DFT results

## tungsten monocarbide (WC) (P-6m2, No. 187), vacancy-mediated K diffusion, at a W lattice site with a paired W vacancy, rich limits bounded by the pure elements or by spontaneously forming vacancies, no competing compounds included
RPBE on r2SCAN geometries results
remark: the same calculation in r2SCAN missed its lab check; may not be converged with the cell's size; diffusion in real samples may be far faster
activation energy of diffusion with equilibrium vacancies (W-rich): 7.88 eV
activation energy of diffusion with equilibrium vacancies (C-rich): 7.47 eV

## a single Cr adatom on monolayer h-BN
HSE06+D3(BJ)//r2SCAN+rVV10 results
remark: the same calculation in r2SCAN+rVV10 missed its lab check on metal adatoms
adsorption energy from the free atom (negative if bound): -0.337 eV

## inward diffusion of S at the Si-terminated C49-TiSi2(021) surface, axes a < c < b, 1.2 S atoms/nm², from its most stable site up to 2.37 Å deep to that 2.37 to 4.73 Å deep
RPBE + harmonic transition-state theory on rescaled rev-vdW-DF2 geometries and vibrations results
remark: not checked against measurements; the real surface would probably be partly covered by its own adatoms; a host atom moved far off its site; metastable, as a structure with a displaced host atom lies over 1 eV lower
log10 of the rate constant in s⁻¹ (200 °C): -16.7
log10 of the rate constant in s⁻¹ (300 °C): -11.6
log10 of the rate constant in s⁻¹ (400 °C): -8.0

## amorphous ternary oxide containing indium and gallium in a mole ratio of 2 to 1, O atom (bonded to 1 In and 2 Ga; 2.37 Å from the defect) at an O vacancy (charge +2; the missing O was bonded to 1 In and 2 Ga; nearest metals Ga at 2.1 Å, Ga at 2.2 Å, In at 2.3 Å, Ga at 3.2 Å and In at 3.5 Å)
LAK on r2SCAN geometries results
remark: such values missed their lab check; a learned potential made the glass
quadrupole coupling C_Q of ¹⁷O: 5.57 MHz

## monoclinic ZrO2 (P21/c), Tc on Zr's site, charge +1, spin 1, about C1 symmetry, nucleus: O with 1 Tc at 1.97 Å and 2 Zr at 2.13 to 2.17 Å, 1.97 Å from the atom with the most spin
HSE06 results
net p spin on the atom (in its PAW sphere): 0.071 electrons

## indium gallium zinc oxide (InGaZnO4) (P2/m, No. 10), vacancy-Si pair (VGa–SiGa), no cation disorder, net spin moment per supercell 1 μB in charge state +1 and 0 μB in charge state 0
r²SCAN results
remark: one charge is never the lowest (negative U); the spin is unsure
mass-weighted displacement ΔQ between the charge states (+1/0): 4.89 amu^½ Å
largest displacement of an atom between the charge states (+1/0): 0.42 Å

## Si(100)-(2×1):H,NH2 (one of each per dimer, NH2 at the same end of every dimer in a row), band of the Si-N stretch of NH2 bonded to Hf and Si (one mode per cell) at the reacting site after the step N-H* + Hf(NEtMe)4 → N-Hf(NEtMe)3* + HNEtMe, lateral cell size 1.2 nm²
PBEsol results
remark: the product may have lower forms
mean length of the stretching bonds: 1.806 Å

## short-circuited TiN(111)/Al0.67Sc0.33N(0001)/TiN(111) capacitor with a wurtzite film and Ti-terminated electrodes, 8 cation planes thick, ordered alloy with zigzag chains of the rarer cation, rock-salt TiN strained to fit the film, single domain, with Ga in place of all the outermost cations at its top interface, polarized away from the top interface
r2SCAN+rVV10 results
remark: not checked against measurements; the electrode is strained by up to 5.6%; an interface reacted; carriers spilled into the film in r2SCAN+rVV10, so barriers and fields reflect a pinned band edge, not the interface
out-of-plane zero-field polarization of the structure in the film's middle (counted from the layered hexagonal structure): 119.9 μC/cm²
electric displacement field in the film's middle: 127.4 μC/cm²